Computed values

## a free-standing (110) film of 6 cation layers cut from rutile (P42/mnm) TiO2, 2×1 cell, bare, doped with 2 Ga for Ti and 1 O vacancy per 38 Å² cell, dopants in the second cation layer
r2SCAN on r2SCAN+rVV10 geometries results
remark: not checked against measurements
solution energy (taking up β-Ga2O3 and giving off rutile TiO2): 0.949 eV per Ga
E_vac offset change vs. undoped film (dopant-side face − far face): 0.41 eV

## unsupported ultrathin film of rutile-phase SnO2 (P42/mnm) consisting of 6 cation planes parallel to (110), p(2×1), clean surfaces, 2 substitutional Ga at Sn sites with 1 O vacancy per 43 Å² cell, dopants in the middle of the film
r2SCAN+rVV10 results
remark: not checked against measurements
solution energy (taking up β-Ga2O3 and giving off rutile SnO2): 0.917 eV per Ga
magnitude of the doping-induced change in the vacuum-level step: 0.05 eV